Computed values

compound	system	functional	remark	E_ads before reaction (negative = bound) [eV]	reaction energy from the separated reactants to the product [eV]
α-cristobalite SiO₂(101) with 4.9 Q3 silanols per nm²	etch step (*NH)(*O)2SiF + H2O(g) → (*O)2SiF(OH)···*NH2 (H2O adding across the Si-N back bond; NH in place of one of the site's O neighbours), simulation cell with a 1.63 nm² cross-section parallel to the surface	RPBE//r²SCAN+rVV10	not checked against measurements	-0.33	0.42